Within r²SCAN with semicore states, an O atom (bonded to 2 In and 1 Ga at 1.80 to 2.31 Å) in amorphous InGaZnO4 (cooled at 3 K/ps) (defect-free, quenched sample 1) (remark: such values missed their lab check; a learned potential made the glass) is found to have an oxygen-17 quadrupolar coupling C_Q of 3.62 MHz.